DFT results

Task: estimate the OFR2 result for Mo3Se5Te3Ti (Cm).
Answer: average DOS within approximately ±0.4 eV of the Fermi level 0.388 states/eV per atom

Task: estimate the r2SCAN+D3(BJ) result for VSe2 (P-3m1) (no spin).
Answer: average DOS within approximately ±0.4 eV of the Fermi level 0.643 states/eV per atom and energy relative to the ferromagnetically initialized configuration 135.7 meV per V atom

Q: What does DFT-r2SCAN give for Ni4Au3 intermetallic (I4/mmm) (spin polarisation off)?
A: The average DOS within approximately ±0.4 eV of the Fermi level is 1.342 states/eV per atom and the relative energy E_rel (FM-initialized state taken as zero) is 80.17 meV per Ni atom.

Q: What does r2SCAN+D3(BJ) give for Ba5Ga5Sn (P-6m2) (+2.4% biaxial strain in the (0001) plane)?
A: The average DOS within approximately ±0.4 eV of the Fermi level is 0.366 states/eV per atom, the energy relative to the unstrained structure is 6.599 meV per atom and the average in-plane stress (tensile positive) is 0.858 GPa.

Q: What does DFT-PBEsol give for C2CrMo2N2Nb (P-3m1) (uniaxial [11-20] strain of -1.5%)?
A: The average DOS within approximately ±0.4 eV of the Fermi level is 0.389 states/eV per atom, the energy relative to the unstrained structure is 3.368 meV per atom and the axial stress under uniaxial loading (tensile positive) is -7.411 GPa.

Task: estimate the DFT (LDA) result for Se6TaTe2W3 (P-6m2).
Answer: average DOS within approximately ±0.4 eV of the Fermi level 0.259 states/eV per atom

Task: estimate the DFT-PBEsol result for the cadmium gadolinium oxide CdGd3O (R-3m) (uniaxial [0001] strain of -3%) (remark: doubtful: the average over energy may be far from the value at the Fermi level itself, and can even change the other way).
Answer: average DOS within approximately ±0.4 eV of the Fermi level 1.082 states/eV per atom

Task: estimate the r2SCAN+rVV10 result for Ni4AgPdSn8 intermetallic (C2/m) (ε_biax = -3% in the (001) plane).
Answer: average DOS within approximately ±0.4 eV of the Fermi level 0.315 states/eV per atom and average in-plane stress (tensile positive) -5.537 GPa

Task: estimate the DFT-PBEsol result for CrNi3As2 (Ibam).
Answer: average DOS within approximately ±0.4 eV of the Fermi level 0.909 states/eV per atom, near-EF spin polarization -1.16 % and maximum local spin moment 0.229 μ_B

Q: What does DFT-r2SCAN give for W2MoCo2Ni7 intermetallic (C2/m) (ε_biax = -3% in the (010) plane)?
A: The average DOS within approximately ±0.4 eV of the Fermi level is 0.962 states/eV per atom, the energy relative to the unstrained structure is 26.84 meV per atom and the average in-plane stress (tensile positive) is -11.15 GPa.

Task: estimate the DFT-PBEsol result for Hf3Cr2In3 intermetallic (Immm) (magnetic moments reversed on every other (010) plane).
Answer: average DOS within approximately ±0.4 eV of the Fermi level 0.875 states/eV per atom, maximum local spin moment 2.527 μ_B and E − E(FM start) -55.19 meV per Cr atom

Q: What does MVS give for Cu4HfSi8Ti2Zr (I4mm)?
A: The average DOS within approximately ±0.4 eV of the Fermi level is 0.382 states/eV per atom.

Q: What does DFT-r2SCAN give for the strontium cobalt gallium oxide SrCoGaO6 (P-31c) (remark: doubtful: two programs disagree under PBEsol)?
A: The average DOS within approximately ±0.4 eV of the Fermi level is 0.524 states/eV per atom and the near-EF spin polarization is -99.79 %.

Q: What does rev-vdW-DF2 give for the titanium tin molybdenum sulfide Ti2SnMoS8 (Pmm2) (using the Ti2VMoS8 cell parameters)?
A: The average DOS within approximately ±0.4 eV of the Fermi level is 0.499 states/eV per atom.

Q: What does DFT-HSE06 give for the indium zirconium nitride InZrN2 (P4/mmm)?
A: The average DOS within approximately ±0.4 eV of the Fermi level is 0.245 states/eV per atom.

Task: estimate the DFT-HSE06 result for NbTa5Mo6 (Immm) (at 3 GPa).
Answer: average DOS within approximately ±0.4 eV of the Fermi level 0.623 states/eV per atom